With r2SCAN+rVV10, we obtain for Mg3BiAs2P (P63mc, #186) a volume of 24 Å³/atom.